DFT results

formula	space group	case	functional	remark	result
monoclinic HfO2	P21/c	Lu on Hf's site next to Lu on Hf's site, net spin 1 μB at charge -1 and 0 μB at charge -2, in a metastable form at charge -1	HISS + one-dimensional multiphonon theory with HSE06 coupling	one charge is never the lowest (negative U); the pair isn't bound at some charges; the host also self-traps holes; from an extrapolated curve; near or past the s-wave limit, so it only shows fast capture; such values missed their lab check badly, and real capture can be far faster	direct multiphonon hole capture cross-section at 300 K, charge state -2 6.5e-12 cm²
Zn2 adsorbed on single-layer 1T-SnS2	-	lowest-lying isomer found, unreacted with the support	rev-vdW-DF2	the same calculation in r2SCAN+rVV10 missed its lab check; a cluster changed between flat and heaped in this method; the flat form isn't level	formation energy per atom relative to the bulk metal 0.49 eV; E_b/n relative to isolated gas-phase atoms (positive = bound) 0.62 eV